[r2SCAN+rVV10] SnNb2O6(100) on a Ba2MgWO6(111) substrate: separation work = 1.10 J/m², d_min (film–substrate) = 1.96 angstrom, interface dipole potential step ΔV = 2.04 eV
[r2SCAN+rVV10] Rb2ZnCl4(011) on a MgTe(10-10) substrate, fit 2: separation work = 0.388 J/m², d_min (film–substrate) = 2.48 angstrom, interface dipole potential step ΔV = -0.759 eV
[r2SCAN+rVV10 with HSE06 band edges] Ni2Si(001) on top of BaSe(100) (remark: this method failed a lab check: a barrier's change between two metals on one substrate): E_c − E_F at the interface = 0.901 eV, E_F − E_v at the interface = 1.77 eV
[r2SCAN+rVV10] I4/mmm Cs2HgO2(001) on Fd-3m Ge(100): separation work = 0.211 J/m², d_min (film–substrate) = 3.49 angstrom, interface dipole potential step ΔV = -1.50 eV
[r2SCAN+rVV10 with HSE06 band edges] BeSe(110) grown on Gd2O3(110) (remark: 4f levels left out): VBO (film relative to the substrate) = 2.18 eV, CBO (film relative to the substrate) = 0.122 eV
[HSE06] Si2Se (Cmcm): calculated minimum direct band gap = 0.50 eV
[r²SCAN] In4Bi3Sb (P-43m): W_ad on MgO(001) (r2SCAN) = 0.22 J/m², W_ad/W_coh on MgO(001) (r2SCAN) = 0.25
[r²SCAN] ZrAuGa (P-6m2): cell volume per atom = 18.5 Å³ per atom
[r2SCAN+rVV10 with HSE06 band edges] Pm-3m NiAl(110) on I-42d AgAlS2(101) (remark: this method failed a lab check: a barrier's change between two metals on one substrate): E_c − E_F at the interface = 1.43 eV, E_F − E_v at the interface = 1.77 eV
[r²SCAN] Sr2Ti2Sb2OF2 (I4/mmm): modulus of rigidity (G) = 44 GPa, elastic modulus (E) = 110 GPa
[r2SCAN+rVV10 with HSE06 band edges] Sm2O2S(01-11) grown on AuI(001) (remark: 4f levels left out): VBO (film relative to the substrate) = -0.744 eV, CBO (film relative to the substrate) = 1.09 eV
[r2SCAN+rVV10] Im-3m Nb(110) on I4/mmm Ca4P2O(001), fit 2: d_min (film–substrate) = 2.65 angstrom, interface dipole potential step ΔV = 2.77 eV
[r²SCAN] Ba3GaO5 (I4/mcm): magnetization M = 0.11 μB/atom
[r2SCAN+rVV10 with HSE06 band edges] Pt(110) on top of Bi2S3(100) (remark: this method failed a lab check: a barrier's change between two metals on one substrate): E_c − E_F at the interface = -0.0636 eV, E_F − E_v at the interface = 1.69 eV
[r2SCAN+rVV10 with HSE06 band edges] Ibam SiS2(100) on P63/mmc MoTe2(0001): VBO (film relative to the substrate) = -1.77 eV, CBO (film relative to the substrate) = 0.900 eV
[r2SCAN+rVV10 with HSE06 band edges] Ag(100) on top of Cu2ZnSnSe4(100) (remark: this method failed a lab check: a barrier's change between two metals on one substrate): E_c − E_F at the interface = 0.0772 eV, E_F − E_v at the interface = 0.686 eV
[r2SCAN+rVV10 with HSE06 band edges] InAs(111)A grown on hexagonal BN(0001), fit 2: VBO (film relative to the substrate) = 2.57 eV, CBO (film relative to the substrate) = -2.65 eV
[r²SCAN] In–InAs(110) interface: γ_int = 0.377 J/m²
[r2SCAN+rVV10] YP(100) on a Co2Al9(001) substrate: separation work = 1.72 J/m², d_min (film–substrate) = 2.35 angstrom, ΔΦ (film relative to the substrate) = -0.392 eV
[r2SCAN+rVV10 with HSE06 band edges] HfIr3(111) on top of MgTiO3(01-12) (remark: this method failed a lab check: a barrier's change between two metals on one substrate): E_c − E_F at the interface = 1.68 eV, E_F − E_v at the interface = 3.59 eV
[r2SCAN with HSE06 band edges] Hf3Zr in contact with ZrO2 (remark: a learned potential made the glass; doubtful): E_F − E_v at the interface = 4.21 eV
[r2SCAN+rVV10 with HSE06 band edges] P2/c GdTaO4(001) on Cm AlGa3N4(010) [wurtzite (11-20)] (remark: 4f levels left out): VBO (film relative to the substrate) = -1.18 eV, CBO (film relative to the substrate) = 0.690 eV
[r2SCAN+rVV10] Sr2TiO4(001)/CuZn(110) interface: interfacial separation = 2.81 angstrom
[a dielectric-dependent hybrid + spin-orbit coupling] interface of AgNbO3 with PbTiO3, coherently strained to (001)-oriented AgNbO3: VBO (first layer relative to the second layer) = -0.256 eV, calculated band gap of the first layer = 2.26 eV, calculated band gap of the second layer = 2.46 eV